Simulation summary

crystal & case & theory & remark & result \\
\hline
nitrogen diffusion along the CSL heterointerface of Ir(111) and O-terminated low-quartz SiO2(0001) & 13:4 heterointerface supercell, azimuthal angle 13.9°, misfit strain of -0.4% and -0.4% accommodated in SiO2 & PBEsol & the same calculation in r2SCAN missed its lab check; an idealized interface; some host atoms leave their sites in the lowest form & interstitial N migration energy along [-101] 1.81 eV; interstitial N migration energy along [1-21] 1.81 eV \\
N diffusion along the coincidence interface of Mo(110) with bcc Ta(110) & surface cell ratio 9:8, misorientation 19.5°, Ta strain ε1 = 1.1%, ε2 = 1.1% & PBEsol & the same calculation in r2SCAN missed its lab check; an idealized interface; metastable, as the host can rebuild around the defect; the defect probably lies lower away from the interface; an atom of the conductor has entered the other material & interstitial N migration energy along [-111] 1.35 eV; interstitial N migration energy along [1-12] 1.38 eV \\